Simulation summary

- Fe (Im3̄m), (001)-plane biaxial strain: +0.8%: DFT (LDA) density of states within about 0.2 eV of the Fermi energy 1.031 states/eV per atom, average Fermi velocity 4.164 10⁵ m/s, near-EF spin polarization 32.50 %, largest atomic spin magnetic moment 1.958 μB, strain-induced change in total energy 1.348 meV per atom, mean in-plane stress σ∥ (positive = tensile) 2.727 GPa [experiment: unstrained Fe (Im-3m): ordered moment 2.18 μB (for Fe, net of 3d and 4s parts, neutron diffraction)]
- PdAuAg6 (P4/mmm), -1% uniaxial strain along [001]: DFT (r2SCAN) density of states within about 0.2 eV of the Fermi energy 0.220 states/eV per atom, strain-induced change in total energy 0.113 meV per atom, stress along the uniaxial loading direction (positive for tension) -0.378 GPa
- TiV2Si2C5 (R3m): MS2 density of states within about 0.2 eV of the Fermi energy 0.414 states/eV per atom
- TaCoAl (Cmmm), under 4.5 GPa: DFT-PBEsol density of states within about 0.2 eV of the Fermi energy 0.766 states/eV per atom